Simulation summary

amorphous InGaZnO4 generated with a cooling rate of 270 K/ps, Zn atom (bonded to 4 O; 3.81 Å from the defect) at an O vacancy (charge +2; the missing O was bonded to 2 In and 1 Zn; nearest metals Zn at 2.0 Å, In at 2.5 Å, In at 2.6 Å, Zn at 2.8 Å and Zn at 3.0 Å) by DFT (r2SCAN) (remark: such values missed their lab check; a learned potential made the glass; includes a lasting rearrangement of the glass) -> nuclear quadrupole coupling constant C_Q of ⁶⁷Zn 29.6 MHz, asymmetry parameter of the nuclear quadrupole interaction 0.76